Within r²SCAN, monoclinic CsGaTeS (#15) is found to have a net moment of 0.00 μB per atom.
monoclinic Ta4Nb3Te14 (#12) was studied in r2SCAN+rVV10, where its net moment equals 0.00 μB per atom.
Within GGA-PBEsol, orthorhombic Pt2PbSb (#59) is found to have a net moment of 0.00 μB per atom.
KTl5In6Se12 (P4/nbm) was studied in r2SCAN+rVV10, where its net moment equals 0.00 μB per atom.
Within r²SCAN, orthorhombic Ca3Ga (#62) (remark: the magnetic order is undecided) is found to have a net moment of 0.24 μB per atom.
Within r²SCAN, LiGaGeSiN4 (Pc) is found to have a net moment of 0.00 μB per atom.
Cu2Ni8Te9 (P4) was studied in r²SCAN, where its net moment equals 0.00 μB per atom.
rhombohedral Lu15In4TiN20 (#160) was studied in r²SCAN, where its net moment equals 0.00 μB per atom.
OsSeS (Pmn21) was studied in r²SCAN, where its net moment equals 0.00 μB per atom.
Within r²SCAN, monoclinic KAs3O5 (#12) is found to have a net moment of 0.00 μB per atom.
Zn15Sn2Ge15As32 (P-4) was studied in HSE, where its net moment equals 0.00 μB per atom.
YCoSi3 (I4mm) was studied in r²SCAN, where its net moment equals 0.00 μB per atom.
orthorhombic Cs2LiAlAsP (#64) was studied in r2SCAN+rVV10, where its net moment equals 0.00 μB per atom.
Within r²SCAN, rhombohedral Sc10C3O8 (#166) is found to have a net moment of 0.00 μB per atom.
Within r²SCAN, rhombohedral Ti5Ta2N8 (#166) is found to have a net moment of 0.00 μB per atom.
Within r²SCAN, monoclinic Ta2O5 (#12) is found to have a net moment of 0.00 μB per atom.